Computed values

We ran hybrid DFT (HSE06) on a substitutional Cl impurity at the C site complexed with a substitutional N impurity at the C site in 4H-SiC (4H polytype, charge +1, spin 1/2, on the hexagonal site of C and the hexagonal site of C, about C1 symmetry, nucleus: C with 4 Si at 1.83 to 1.91 Å, 1.83 Å from the atom with the most spin) and found that its principal ¹³C hyperfine value (smallest in size) is 28.7 MHz, its principal ¹³C hyperfine value (middle in size) is 29.0 MHz, its principal ¹³C hyperfine value (largest in size) is 33.8 MHz and its core-polarization part of the isotropic ¹³C hyperfine coupling is 0.23 MHz.

When an Al substitutional complexed with a native C interstitial in C (space group Fd-3m) (charge -2, spin 1/2, about Cs symmetry, nucleus: C with 3 C at 1.40 to 1.43 Å and 1 Al at 1.80 Å, 1.4 Å from the atom with the most spin) is calculated with hybrid DFT (HSE06), the principal ¹³C hyperfine value (smallest in size) is -24.8 MHz, the principal ¹³C hyperfine value (middle in size) is -25.1 MHz, the principal ¹³C hyperfine value (largest in size) is -29.5 MHz and the core-polarization part of the isotropic ¹³C hyperfine coupling is 3.16 MHz.